Simulation summary

We ran r²SCAN+rVV10 on AlN(10-10), with one NH2 on each top Al and one H on each top N, after adsorbing 1.1 HF per nm² (A = 0.93 nm² per surface cell) (remark: from a provisional projection) and found that its average Al-N back-bond ICOHP before surface modification (bonds that stay intact, surface Al that receives 1 added F) is -5.41 eV and its mean ICOHP per intact Al–N back bond in the modified surface, surface Al carrying 1 added F is -5.61 eV.
When rearranged NH2/NH-terminated amorphous Si3N4 after replacement of 3.4 NH2/nm² with Br (A = 1.16 nm² per surface cell) is calculated with r²SCAN+rVV10 (remark: a rebuilt layer, which a real surface needn't reach; from a provisional projection; one patch of a glass that a learned potential made), the average Si-N back-bond ICOHP before surface modification (bonds that stay intact, surface Si that receives 1 added Br) is -8.02 eV and the mean ICOHP per intact Si–N back bond in the modified surface, surface Si carrying 1 added Br is -8.16 eV.
We ran r²SCAN+rVV10 on the GaN (0001) face bearing H2O on one in four first-layer Ga atoms and OH on all the others, once it has adsorbed 1.0 HF/nm² (A = 1.05 nm² per surface cell) (remark: from a provisional projection; the polar slab has an unscreened field; the starting surface has a lower form) and found that its average Ga-N back-bond ICOHP before surface modification (bonds that stay intact, surface Ga that receives 1 added F) is -5.59 eV and its mean ICOHP per intact Ga–N back bond in the modified surface, surface Ga carrying 1 added F is -5.69 eV.
When initially bare cubic TaN(100), after adsorbing 5.2 Cl per nm² (0.77 nm² cell) is calculated with r²SCAN+rVV10 (remark: from a provisional projection; r2SCAN+rVV10's magnetism here may be an artefact; the starting surface has a lower form), the average Ta-N back-bond ICOHP before surface modification (bonds that stay intact, surface Ta that receives 1 added Cl) is -4.08 eV and the mean ICOHP per intact Ta–N back bond in the modified surface, surface Ta carrying 1 added Cl is -3.87 eV.